Computed values

Nb3K2O5Cl7 [C2/c] by DFT-r2SCAN → formation energy -2.31 eV per atom